Crystal  Space group  Case  Functional  Remark  Result
amorphous Ga2O3  -  Ga atom (bonded to 6 O at 1.90 to 2.10 Å), defect-free, quenched sample 3  r2SCAN  such values missed their lab check; a learned potential made the glass  ⁷¹Ga quadrupolar coupling constant C_Q -13.8 MHz; EFG asymmetry parameter η 0.34
the third transition state in the aqueous cleavage of the Si-N bond of Si(NHSiH3)3-NH2 (a cluster model of silicon nitride) by water (helped by ethylenediamine)  -  3 further explicit waters, etchant at 1 mol/L, associative path; at this point: Si-N breaks  ωB97M-V/SMD//B3LYP-D4  -  WBI of the Si–N bond to the leaving group 0.18; IAO atomic charge at the Si centre 1.73 e; q_IAO(leaving N) -0.81 e
Au single atom on suspended monolayer h-BN with a single V_N defect  -  -  r²SCAN+rVV10  not checked against measurements  E_a for penetration of the sheet from above, from the landing site 3.46 eV; bottom-to-top penetration barrier (E_b) from the as-landed adsorbed state 3.46 eV
gaseous C2H2  -  10 Pa in 100 Pa of N2  unimolecular rate theory on r²SCAN-D4//PBE0-D3(BJ)  the same calculation in ωB97M-V missed its lab check on main-group rates; faster routes may be missing  log10 of the upper limit to the total single-step unimolecular decomposition rate in s⁻¹ at 100 °C -62.4; log10 of the upper limit to the total single-step unimolecular decomposition rate in s⁻¹ at 200 °C -46.5; log10 of the upper limit to the total single-step unimolecular decomposition rate in s⁻¹ at 300 °C -36.2; log10 of the upper limit to the total single-step unimolecular decomposition rate in s⁻¹ at 400 °C -29.0
bare W(110)  -  ordered monolayer of the carboxylic acid C11H5F17O2 (R-COOH → RCOO* + ½ H2, R = 1H,1H,2H,2H-perfluorodecyl), 2.36 molecules per nm², 1 per cell  optB88-vdW on rev-vdW-DF2 geometries  this kind of calculation missed its lab check; such changes were mostly too negative; noisy by about 0.05 eV  ΔΦ -1.35 eV
the gas-phase dissociation COF2 → FCO + F  -  -  PBE0-D3(BJ)//ωB97X-D3(BJ)  not checked against measurements  dissociation energy at 0 K 5.16 eV
bare C54-phase TiSi2(001)  -  surface Si atom (bonded to 2 Si and 3 Ti, and to C of the adsorbate; 0.3 Å above the adsorbate-free surface's top heavy atom) beside reacted GaEt3 (split into C4H10Ga (on Si and Ti) and C2H5 (on Si and Ti)), 0.64 nm⁻² coverage  PBEsol ΔSCF on r²SCAN+rVV10 geometries  its lab check passed, but had no case like this; the thin slab distorts; the surface is metastable, as it has a lower form; other products may be lower  BE(Si 2p3/2) relative to the Fermi edge with single-line experimental calibration 99.48 eV; Si 2p3/2 core-level shift with respect to the substrate line 0.32 eV
perovskite-type SrTiO3 in which zirconium replaces 1 of the titanium atoms in 4 formula units  -  pseudomorphic (001) film on SrMoO3, P1 symmetry  DD-PBE0 on r²SCAN+rVV10 geometries  not checked against measurements; for one orientation of the dopants  calculated E_gap 4.02 eV
bare (110)-oriented tantalum surface  -  ordered monolayer of the phosphonic acid C6H7O3P (R-PO(OH)2 → RPO3H* + ½ H2, R = phenyl), packing density 3.72 molecules/nm², 2 per supercell  optB88-vdW on rev-vdW-DF2 geometries  not checked against measurements  reaction energy per molecule relative to the uncoated surface and gas-phase molecules (negative = favorable) -3.58 eV
gas-phase reaction MnCp(CO)2(NMe3) → MnCp(CO)(NMe3) + CO  -  -  PBE0-D3(BJ)  -  Mn-C bond distance to the departing ligand in the reactant complex 1.758 Å; total Mayer-Wiberg bond order to the leaving ligand 1.13; reciprocal of the compliance constant of the bond that breaks 342 N/m; Bader fragment charge of the leaving ligand before dissociation -0.35 e; electronic dissociation energy with fragments kept at their geometries in the reactant 209 kJ/mol
transition state of the gas-phase ligand exchange Pt(MeCp)(CH3)3 + AlH3 → PtH(CH3)3 + AlH2(MeCp)  -  step 1 of 2 on the singlet surface  ωB97X-D3(BJ)  -  imaginary-mode wavenumber (magnitude) 214 cm⁻¹; net Hirshfeld charge on the first reactant moiety 0.29 e
cubic O3Y2  No. 206  palladium incorporated on the yttrium sublattice, 8a site, CN = 6 (O), d_avg = 2.28 Å  DD-RSH-CAM  -  Pd–O nearest-neighbour bond length for charge -2 2.43 Å; off-center distance of the Pd dopant, charge state -2 0.00 Å; Pd–O nearest-neighbour bond length for charge -3 2.10 Å; off-center distance of the Pd dopant, charge state -3 1.29 Å
reaction CN* → C* + N* on Al-terminated θ-CuAl2(001)  -  -  r²SCAN+rVV10//rev-vdW-DF2  not checked against measurements; the surface itself rearranges  reaction energy with each species adsorbed separately -0.64 eV
bare CoSi2(111), ending in a Si-Co-Si trilayer  -  surface Co atom (bonded to 7 Si, and to C of the adsorbate; 0.5 Å below the adsorbate-free surface's top heavy atom) beside intact adsorbed acetylacetone (enol), coverage 0.91 per nm²  r²SCAN ΔSCF on r²SCAN+rVV10 geometries  its lab check passed, but had no case like this  Co 2p3/2 core-level shift with respect to the substrate line 0.00 eV; initial-state part of BE(Co 2p3/2) − BE(substrate Co 2p3/2) 0.06 eV; screening component of the substrate-referenced cobalt 2p3/2 binding-energy shift -0.06 eV
In2O3 (amorphous)  -  O atom (bonded to 4 In; 3.29 Å from the defect) at an O vacancy holding two H (charge 0; as two H on metals; the missing O was bonded to 4 In; nearest metals In at 2.0 Å, In at 2.1 Å, In at 2.9 Å, In at 3.2 Å and In at 3.6 Å)  r2SCAN  such values missed their lab check; a learned potential made the glass; the structure isn't a minimum in HSE06  ¹⁷O quadrupole coupling constant (C_Q) 2.84 MHz; EFG asymmetry parameter η 0.77
perovskite-type SrTiO3 in which hafnium replaces 1 of the titanium atoms in 4 formula units  -  coherent epitaxial (001) film on LaNiO3 substrate, space group P4, axes a_pc ≤ b_pc  PBEsol  not checked against measurements; for one orientation of the dopants; the cell is polar, so this may be a frozen ferroelectric's response; omits the quantum motion that keeps real SrTiO3 non-polar; includes local shifts around the defects  formal-charge ionic polarization 15.5 μC cm⁻²
gas-phase reaction IrCp(CO)(CNMe) → IrCp(CNMe) + CO  -  CNMe: methyl isocyanide  a collision-limit estimate on PBE0-D3(BJ)  not checked against measurements; a ground state's spin is unsure  common logarithm of an upper bound on the high-pressure-limit rate constant in s⁻¹ at 200 °C -14.1; common logarithm of an upper bound on the high-pressure-limit rate constant in s⁻¹ at 300 °C -8.3; common logarithm of an upper bound on the high-pressure-limit rate constant in s⁻¹ at 400 °C -4.3
gas-phase reaction CaMe2 → CaMe + Me  -  -  a collision-limit estimate on ωB97M-V//PBE0-D3(BJ)  not checked against measurements  common logarithm of an upper bound on the high-pressure-limit rate constant in s⁻¹ at 200 °C -8.1; common logarithm of an upper bound on the high-pressure-limit rate constant in s⁻¹ at 300 °C -3.8; common logarithm of an upper bound on the high-pressure-limit rate constant in s⁻¹ at 400 °C -0.8
insertion reaction SiCl(CH3)3 + SiH2 → CH3Si(CH3)2SiH2Cl in the gas phase  -  -  transition-state theory with Eckart tunneling on r²SCAN-D4//ωB97X-D3(BJ)  the same calculation in ωB97M-V missed its lab check on rates; overstated, as the saddle lies below the reactants; may be far slower at low pressure  common logarithm of the high-pressure limiting rate coefficient in cm³ molecule⁻¹ s⁻¹ at 100 °C -10.4; common logarithm of the high-pressure limiting rate coefficient in cm³ molecule⁻¹ s⁻¹ at 200 °C -11.1; common logarithm of the high-pressure limiting rate coefficient in cm³ molecule⁻¹ s⁻¹ at 300 °C -11.6; common logarithm of the high-pressure limiting rate coefficient in cm³ molecule⁻¹ s⁻¹ at 400 °C -11.9
MoCl2(NH2)(g) dissociating to MoCl2(g) and NH2(g)  -  -  r²SCAN-D4//ωB97X-D3(BJ)  not checked against measurements  dissociation energy at 0 K 3.58 eV
hydroxylated (-111)-oriented monoclinic HfO2 surface with 2.3 × 10¹⁴ terminal and 2.3 × 10¹⁴ bridging OH per cm²  -  band of the antisymmetric C-H stretch of CH3 bonded to Si (6 modes per cell) at the reacting site after the step O-H* + SiMe3(NMe2) → O-SiMe3* + HNMe2, simulation cell of 1.3 nm²  rev-vdW-DF2  not checked against measurements; the product may have lower forms  infrared band strength per cell for out-of-plane polarisation 17 km/mol
nitrogen vacancy near the Al2O3/GaN(0001) interface  -  interface 1: Ga-polar GaN(0001) against Al2O3, site 1.5 Å into GaN with 4 Ga neighbours  TASK  one site in one model; shallow levels aren't counted; the defect moves or rebonds away from this site; includes a wider rearrangement of the stack  energetically favoured charge state with E_F at the top of the GaN valence band 3 e; q (E_F at GaN CBM) -1 e
amorphous InGaZnO_x (In/Ga/Zn molar ratio 5/1/6)  -  O atom (bonded to 1 In and 3 Zn; 3.13 Å from the defect) at interstitial H (charge -1; as a hydroxyl; nearest metals Zn at 2.4 Å, Ga at 2.5 Å, Zn at 2.6 Å, In at 2.8 Å and In at 3.0 Å)  LAK on r²SCAN geometries  such values missed their lab check; a learned potential made the glass; it may ionize in a larger cell; metals trap two of the electrons, and in HSE06 such forms are almost never as stable as charge +1  ¹⁷O quadrupole coupling constant (C_Q) -2.78 MHz
amorphous InGaZnO_x (In/Ga/Zn molar ratio 1/1/2)  -  O atom (bonded to 2 Ga and 1 Zn; 3.75 Å from the defect) at an O vacancy holding one H (charge -1; as H on metal; the missing O was bonded to 2 Ga and 1 Zn; nearest metals Ga at 1.6 Å, Zn at 2.0 Å, In at 3.0 Å, Zn at 3.2 Å and Zn at 3.4 Å)  r2SCAN  not checked against measurements; a learned potential made the glass; it may ionize in a larger cell; metals trap two of the electrons, and in HSE06 such forms are almost never as stable as charge +1; includes a lasting rearrangement of the glass; without the cell's charged background, about 0.2 eV higher per unit of positive charge; with the core hole its sign may differ  initial-state O 1s core-level binding energy shift relative to the O average in the defect-free film -0.24 eV; initial-state O 1s core-level binding energy shift relative to the same atom in the defect-free structure -0.02 eV
gas-phase dissociation CH2(SiMe3)2 → CH2SiMe3 + SiMe3  -  parent molecule: bis(trimethylsilyl)methane  ωB97M-V//ωB97X-D3(BJ)  not checked against measurements  dissociation energy at 0 K 4.03 eV
bare Rh(111)  -  Br atom (bonded to 3 Rh of the surface; one of 2 alike) of reacted Br2 (split into 2 × Br (on Rh)), coverage 1.01 per nm²  RPBE ΔSCF on r²SCAN+rVV10 geometries  other products may be lower  BE(Br 3d5/2) relative to the Fermi edge with single-line experimental calibration 69.15 eV
gaseous Cu(NH2)(acac)  -  name: (acetylacetonato)(amido)copper  binary-encounter-Bethe (BEB) theory on Hartree-Fock orbitals with an ωB97M-V threshold  not checked against measurements; its ionization threshold is unsure; Hartree-Fock's electronic state may differ from DFT's  total electron impact ionisation cross-section at 70 eV 18.3 Å²; total electron impact ionisation cross-section at 100 eV 18.5 Å²; total electron impact ionisation cross-section at 200 eV 15.7 Å²; total electron impact ionisation cross-section at 500 eV 9.81 Å²; total electron impact ionisation cross-section at 1000 eV 6.14 Å²
bare (0001)-oriented cobalt surface  -  surface Co atom (bonded to 9 Co, and to C of the adsorbate; 0.1 Å above the adsorbate-free surface's top heavy atom; one of 2 alike) beside reacted RuCp2 (split into C10H9Ru (on Co) and H (on Co)), 1.19 nm⁻² coverage  r²SCAN ΔSCF on r²SCAN+rVV10 geometries  its lab check passed, but had no case like this; its calibration, in a metal, may not carry over; other products may be lower; about the mean of a spin-split line  BE(Co 2p3/2) relative to the Fermi edge with single-line experimental calibration 778.27 eV
InGaZnO4 (amorphous)  -  Zn atom (bonded to 4 O and 1 H; to 4 O without the defect; 1.99 Å from the defect) at interstitial H (charge -1; as H on metal; nearest metals In at 1.8 Å, Zn at 2.0 Å, Ga at 2.9 Å, Ga at 3.0 Å and Ga at 3.2 Å)  HSE06 on r²SCAN geometries  such values missed their lab check; a learned potential made the glass; usually not the lowest form at this charge; includes a lasting rearrangement of the glass  ⁶⁷Zn quadrupole coupling constant (C_Q) 22.5 MHz
the reaction NH3* + Br* → NH2* + HBr* on Mo(111)  -  -  harmonic transition-state theory on optB88-vdW//rev-vdW-DF2  the same calculation in rev-vdW-DF2 missed its lab check on barriers  200 °C forward rate constant per site at unit coverages, log10(k/s⁻¹) -7.1; 300 °C forward rate constant per site at unit coverages, log10(k/s⁻¹) -3.7; 400 °C forward rate constant per site at unit coverages, log10(k/s⁻¹) -1.3; log10 of the backward rate constant in site⁻¹ s⁻¹ at 300 °C and unit coverages 11.3
lutetium and niobium co-doped tetragonal-phase HfO2 (P42/nmc), at 3.12% and 3.12% of cation sites, respectively  -  cell and ions relaxed to zero stress, single Hf30LuNbO64 SQS cell  r²SCAN+rVV10  -  average Bader charge of Lu 2.23 e; average Bader charge of Hf 2.74 e; average Bader charge of Nb 2.84 e; average Bader charge of O -1.36 e
the gas-phase dissociative ionization e⁻ + MnI(CO) → MnI + CO⁺ + 2 e⁻  -  -  CCSD(T)//ωB97X-D3(BJ)  not checked against measurements; spin-contaminated  thermodynamic energy threshold E_thr at 0 K 14.40 eV